First-principles data

ZrCuSiAs-type LaMnAsO by DFT-r2SCAN -> NN La–O separation 2.38 angstrom, NN Mn–As separation 2.55 angstrom
Y2Fe2Ge2C (C2/m) by DFT-r2SCAN -> NN Fe–C separation 1.81 angstrom, NN Fe–Ge separation 2.39 angstrom, NN Y–C separation 2.59 angstrom
C<sub>14</sub>H<sub>10</sub>HgN<sub>6</sub>S<sub>2</sub> (C2/c, #15) by r2SCAN+rVV10 -> NN C–H separation 1.08 angstrom, NN C–N separation 1.17 angstrom, NN C–C separation 1.38 angstrom, NN C–S separation 1.66 angstrom, NN Hg–S separation 2.45 angstrom
SrZn<sub>2</sub>Sn<sub>2</sub> (I4/mmm, #139) by DFT-r2SCAN -> NN Zn–Zn separation 2.42 angstrom, NN Zn–Sn separation 2.83 angstrom, NN Sr–Zn separation 3.47 angstrom